Ba5SSe4 (space group Immm, #71) | PBEsol | calculated minimum direct band gap 1.932 eV